First-principles data

Calculations on ordered Ge0.5Si0.5O2 [P63mc] (at 5 gigapascals) with rigid-ion Morse (force field) yield an atomic volume of 18.2 Å^3/atom.
With PBE+D3, we obtain for ordered Ga0.75Al0.25P [Amm2] (at 4.5 gigapascals) a harmonic mean of the directional hole effective masses of 0.248 m_0.